DFT results

* Ni5Si2 (space group Cccm), (011) surface, no spin: DFT (r2SCAN) surface energy 2.11 J/m2
* orthorhombic Hf₄AlC₂ (023) surface (space group Cmcm, orthorhombic): DFT (r2SCAN) surface energy 2.12 J/m2
* monoclinic copper germanium telluride (Cu₂GeTe₃) (space group Cc, monoclinic), (13-1) face: DFT (r2SCAN) surface energy 0.34 J/m2
* cubic PtIn₆Ga₂O₈ (110) surface (space group Fm-3m, cubic): DFT (r2SCAN) surface energy 0.90 J/m2
* orthorhombic Ti₃VO₈ (131) surface (space group C222, orthorhombic): r2SCAN+U+rVV10 surface energy 0.97 J/m2
* rhombohedral Ti₃Ir₃Al₂ (10-11) surface (space group R3m, rhombohedral): DFT (r2SCAN) surface energy 2.25 J/m2
* monoclinic Hf₂Nb₂C₃ (201) surface (space group C2/m, monoclinic): DFT (r2SCAN) surface energy 2.47 J/m2
* Cs3In2Bi2 (space group Immm), (001) surface: r2SCAN+rVV10 surface energy 0.17 J/m2
* tetragonal Ta₃Ge₂ (221) surface (space group P4/mbm, tetragonal): DFT (r2SCAN) surface energy 1.68 J/m2
* Hf3NiGe3 (space group C2/m), (001) surface, no spin: DFT (PBEsol) surface energy 1.68 J/m2
* La6GaSi2 (space group P-62m), (0001) surface: r2SCAN+rVV10 surface energy 1.04 J/m2
* monoclinic Ni₄Sn₃Si (101) surface (space group P2₁/m, monoclinic), ISPIN = 1: DFT (r2SCAN) surface energy 1.16 J/m2
* rhombohedral MnGe₂Se₄ (0001) surface (space group R-3m, rhombohedral): DFT (r2SCAN) surface energy 0.05 J/m2
* BaMg2F6 (space group P4/mmm), (100) surface: DFT (r2SCAN) surface energy 0.53 J/m2
* hexagonal Pd2Ge (space group P-62m), (11-21) surface: DFT (PBEsol) surface energy 1.39 J/m2
* Fe4Co (space group I4/mmm), (101) surface: DFT (r2SCAN) surface energy 2.75 J/m2